Within HSE06 on r2SCAN geometries, an In atom (neighbours O at 2.06, 2.08, 2.10, 2.21 and 2.40 Å; nearest metal Ga at 3.00 Å; 4.39 Å from the defect) at an O vacancy holding one H (charge 0; as H on metal; the missing O was bonded to 2 In and 1 Ga; nearest metals In at 1.9 Å, Ga at 2.0 Å, In at 2.2 Å, Zn at 3.9 Å and Zn at 3.9 Å) in amorphous InGaZnO4 with a low mass density of 5.53 g cm⁻³ (remark: not checked against measurements; a learned potential made the glass; this method's Ga and In couplings were 30 to 70% too small in two measured radicals; the isotropic part lacks core polarization; this form is never the stable one in HSE06) is found to have an isotropic hyperfine constant A_iso of ¹¹⁵In of 98.0 MHz, a ¹¹⁵In hyperfine interaction along the principal axis of weakest coupling of 97.0 MHz, an intermediate-magnitude principal value of the ¹¹⁵In hyperfine tensor of 98.0 MHz and a largest-magnitude eigenvalue of the In-115 hyperfine matrix of 100 MHz.